Crystal & Case & Method & Remark & Result \\
\hline
single-layer MoS2 nanosheet & one impact of a neutral 5 eV Cl atom, incident along the normal, on a line that passes 1.44 Å from S at the top and 1.89 Å from S at the top, slab at 0 K, at the moment of the greatest force on the projectile & RPBE on r²SCAN geometries & not checked against measurements; one trajectory, not a mean & system potential energy measured from that of the unperturbed target and the free projectile 4.16 eV \\
amorphous In-Ga-Zn oxide (In:Ga:Zn = 3:1:1) & O atom (bonded to 3 In and 1 Zn; 3.05 Å from the defect) at an O vacancy (charge 0; the missing O was bonded to 3 In and 1 Ga; nearest metals In at 1.7 Å, Ga at 1.7 Å, In at 2.6 Å, In at 2.8 Å and In at 3.5 Å) & r²SCAN & not checked against measurements; a learned potential made the glass; with the core hole its sign may differ & initial-state O 1s core-level binding energy shift relative to the O average in the defect-free film -0.20 eV; change in the atom's initial-state O 1s binding energy on introducing the defect 0.01 eV \\